First-principles data

NaV3O7 (space group C2) / r2SCAN+U / volume magnetization μ_0M: 0.17 T
PdRhIrO6 (space group P-31c) / r2SCAN meta-GGA / volume magnetization μ_0M: 0.24 T / electron spin polarisation at ε_F: -86 %
CaBiMnO5 (space group P2_1/c) / r2SCAN+U / volume magnetization μ_0M: 0.19 T
Pu3Ir4P4 (space group Immm) / r2SCAN meta-GGA / volume magnetization μ_0M: 0.32 T / electron spin polarisation at ε_F: 41 %
La4PtCu3 (space group Pmm2) / r2SCAN meta-GGA / volume magnetization μ_0M: 0.015 T / electron spin polarisation at ε_F: -3 %
Mn6FeIr (space group P4/mmm) / r2SCAN meta-GGA / volume magnetization μ_0M: 0.95 T / electron spin polarisation at ε_F: -72 %
Ti2V11 (space group R-3m) / r2SCAN meta-GGA / volume magnetization μ_0M: 0.093 T / electron spin polarisation at ε_F: -6 %
SrLa3Co8P8 (space group P4/mmm) / r2SCAN meta-GGA / volume magnetization μ_0M: 0.19 T / electron spin polarisation at ε_F: 17 %